Calculated properties

At the r2SCAN+D3(BJ) level, a neutral vacancy on the niobium sublattice (V_Nb) (site 1 of 2) in trigonal PtTiNb₂S₈ (P3m1) (36-atom supercell) shows an avg. 1NN radial relaxation around the defect (+ outward, − inward) of -0.042 Å and a largest atomic shift in the host crystal of 0.224 Å.